DFT results

monoclinic BiGa (space group C2/m); r2SCAN+rVV10; colour CIELAB (L*): 94; colour CIELAB (a*): -1; colour CIELAB (b*): 4; colour CIELAB (C*): 4
triclinic Al2Ga5Ag (space group P1); r²SCAN; colour CIELAB (L*): 92; colour CIELAB (a*): 0.00; colour CIELAB (b*): -1; colour CIELAB (C*): 1
rhombohedral Y8SiAs3Te4 (space group R-3m); r2SCAN+rVV10; colour CIELAB (L*): 61; colour CIELAB (a*): 3; colour CIELAB (b*): -4; colour CIELAB (C*): 5
Sc5NiCu4 (space group P4/mmm); r²SCAN; colour CIELAB (L*): 66; colour CIELAB (a*): 6; colour CIELAB (b*): 6; colour CIELAB (C*): 9
cubic Zn2CuTi (space group F-43m); r²SCAN; colour CIELAB (L*): 71; colour CIELAB (a*): 0.00; colour CIELAB (b*): 6; colour CIELAB (C*): 6
CaBe2Ge2-type Ni2LaAs2; r²SCAN; colour CIELAB (L*): 73; colour CIELAB (a*): -2; colour CIELAB (b*): 1; colour CIELAB (C*): 2
hexagonal NbAs (space group P-6m2); r²SCAN; colour CIELAB (L*): 76; colour CIELAB (a*): 1; colour CIELAB (b*): 5; colour CIELAB (C*): 5
tetragonal AlTaAu2 (space group P4mm); r²SCAN; colour CIELAB (L*): 80; colour CIELAB (a*): -1; colour CIELAB (b*): 3; colour CIELAB (C*): 3
rhombohedral AgPd6Ba2B (space group R-3m); r²SCAN; colour CIELAB (L*): 78; colour CIELAB (a*): 1; colour CIELAB (b*): 3; colour CIELAB (C*): 3
Hf2NiCu3In2 (space group P3m1); r²SCAN; colour CIELAB (L*): 76; colour CIELAB (a*): -4; colour CIELAB (b*): 3; colour CIELAB (C*): 5
monoclinic Cu3Tl2Br8 (space group C2/m); r2SCAN+U+rVV10; colour CIELAB (L*): 48; colour CIELAB (a*): 17; colour CIELAB (b*): 22; colour CIELAB (C*): 28
Nb6NiRh (space group Pm-3); r²SCAN; colour CIELAB (L*): 85; colour CIELAB (a*): -1; colour CIELAB (b*): -1; colour CIELAB (C*): 1
tetragonal Au5MgAs (space group P4/mmm); r²SCAN; colour CIELAB (L*): 87; colour CIELAB (a*): 1; colour CIELAB (b*): 8; colour CIELAB (C*): 8
tetragonal ordered Sr0.5Ca0.5GaN (space group P4mm); r²SCAN; colour CIELAB (L*): 64; colour CIELAB (a*): 7; colour CIELAB (b*): 18; colour CIELAB (C*): 19
tetragonal ZnIr4Nb3 (space group P4/mmm); r²SCAN; colour CIELAB (L*): 80; colour CIELAB (a*): -2; colour CIELAB (b*): -1; colour CIELAB (C*): 2
orthorhombic InAu4Y (space group Cmmm); r²SCAN; colour CIELAB (L*): 82; colour CIELAB (a*): -1; colour CIELAB (b*): 3; colour CIELAB (C*): 4
orthorhombic Ta3SiN (space group Cmcm); r²SCAN; colour CIELAB (L*): 77; colour CIELAB (a*): 3; colour CIELAB (b*): 0.00; colour CIELAB (C*): 3
trigonal Ga2Au2MgCa (space group P-3m1); r²SCAN; colour CIELAB (L*): 81; colour CIELAB (a*): 8; colour CIELAB (b*): 12; colour CIELAB (C*): 14
rhombohedral BiMg5 (space group R32); r²SCAN; colour CIELAB (L*): 93; colour CIELAB (a*): 0.00; colour CIELAB (b*): 1; colour CIELAB (C*): 1
tetragonal PtCo (space group I4_1/amd); r²SCAN; colour CIELAB (L*): 85; colour CIELAB (a*): 1; colour CIELAB (b*): 3; colour CIELAB (C*): 3
La5NiGa2 (space group Pbam); r²SCAN; colour CIELAB (L*): 81; colour CIELAB (a*): -2; colour CIELAB (b*): 3; colour CIELAB (C*): 3
monoclinic Hf5YN6 (space group C2/m); r²SCAN; colour CIELAB (L*): 97; colour CIELAB (a*): -3; colour CIELAB (b*): 10; colour CIELAB (C*): 10
hexagonal Pd4YLaGe2 (space group P-6m2); r²SCAN; colour CIELAB (L*): 64; colour CIELAB (a*): 8; colour CIELAB (b*): -2; colour CIELAB (C*): 8
TaFeRu2 (space group Fm-3m); r²SCAN; colour CIELAB (L*): 77; colour CIELAB (a*): 5; colour CIELAB (b*): -4; colour CIELAB (C*): 6
orthorhombic Al8Ag3Y3 (space group Immm); r²SCAN; colour CIELAB (L*): 81; colour CIELAB (a*): 2; colour CIELAB (b*): -1; colour CIELAB (C*): 2
tetragonal Ga4PdRh3Sr2 (space group P-4m2); r²SCAN; colour CIELAB (L*): 81; colour CIELAB (a*): 3; colour CIELAB (b*): 4; colour CIELAB (C*): 5
orthorhombic Zn6ScY5 (space group Cmmm); r²SCAN; colour CIELAB (L*): 75; colour CIELAB (a*): 0.00; colour CIELAB (b*): 1; colour CIELAB (C*): 1
rhombohedral Sn2Pd2ZrSc (space group R3m); r²SCAN; colour CIELAB (L*): 73; colour CIELAB (a*): -2; colour CIELAB (b*): -5; colour CIELAB (C*): 6
tetragonal MoTa4 (space group I4/mmm); r²SCAN; colour CIELAB (L*): 75; colour CIELAB (a*): 0.00; colour CIELAB (b*): 0.00; colour CIELAB (C*): 0.00
monoclinic InNiSr (space group C2/m); r²SCAN; colour CIELAB (L*): 77; colour CIELAB (a*): 2; colour CIELAB (b*): 4; colour CIELAB (C*): 4
LiTmSn (space group P63mc); r²SCAN; colour CIELAB (L*): 77; colour CIELAB (a*): 1; colour CIELAB (b*): 10; colour CIELAB (C*): 10
Ca2Zn2Ga (space group Immm); r²SCAN; colour CIELAB (L*): 86; colour CIELAB (a*): -2; colour CIELAB (b*): 8; colour CIELAB (C*): 8